First-principles data

Calculations on Pt<sub>4</sub>La<sub>3</sub>Ca<sub>3</sub> [#38] with r2SCAN+rVV10 yield a density of 8.49 g/cm³, an energy above competing phases of 34 meV/atom, a cohesive energy of 5.34 eV/atom and a states at Fermi level of 0.73 per eV per atom.
With r²SCAN, we obtain for CaIrB [Cmce] a density of 7.49 g/cm³, an energy above competing phases of 16 meV/atom, a cohesive energy of 5.77 eV/atom and a states at Fermi level of 0.29 per eV per atom.
With r²SCAN, we obtain for MgBa<sub>2</sub>AsP [#36] a density of 4.24 g/cm³, an energy above competing phases of 0 meV/atom and a cohesive energy of 3.65 eV/atom.
With r2SCAN+U, we obtain for CsBa2Co2F11 [I4/mmm] a density of 4.45 g/cm³ and an energy above competing phases of -1 meV/atom.
Calculations on CuGe<sub>12</sub>Si<sub>16</sub>P<sub>3</sub> [#1] with r²SCAN yield a density of 3.71 g/cm³, an energy above competing phases of 70 meV/atom and a cohesive energy of 4.21 eV/atom.
Calculations on Tb2PbTe [I41/amd, #141] with r2SCAN+rVV10 yield a density of 9.05 g/cm³, an energy above competing phases of -24 meV/atom and a states at Fermi level of 0.15 per eV per atom.
Calculations on Ta<sub>11</sub>MgSi<sub>24</sub> [#5] with r²SCAN yield a density of 8.56 g/cm³, an energy above competing phases of 50 meV/atom, a cohesive energy of 5.97 eV/atom and a states at Fermi level of 0.25 per eV per atom.
With r²SCAN, we obtain for Ir<sub>5</sub>CoMg<sub>2</sub>B<sub>2</sub> [#127] a density of 14.16 g/cm³, an energy above competing phases of -34 meV/atom, a cohesive energy of 6.05 eV/atom and a states at Fermi level of 0.35 per eV per atom.
Calculations on BaP<sub>3</sub> [#14] with r2SCAN+rVV10 yield a density of 3.83 g/cm³, an energy above competing phases of 12 meV/atom and a cohesive energy of 4.05 eV/atom.
Experiment gives Bi4GeTe7 (P-3m1) a density of 7.61 g/cm³ (hexagonal). Calculations on Bi<sub>4</sub>GeTe<sub>7</sub> [#164] with r2SCAN+D4 yield a density of 7.37 g/cm³ and an energy above competing phases of 15 meV/atom.
With r²SCAN, we obtain for Ga<sub>2</sub>Ca<sub>3</sub>O<sub>6</sub> [#14] a density of 3.55 g/cm³, an energy above competing phases of 71 meV/atom and a cohesive energy of 5.31 eV/atom.
Calculations on VNi<sub>2</sub>Te<sub>3</sub> [#194] with r²SCAN yield a density of 7.53 g/cm³, an energy above competing phases of 103 meV/atom, a cohesive energy of 3.72 eV/atom and a states at Fermi level of 0.63 per eV per atom.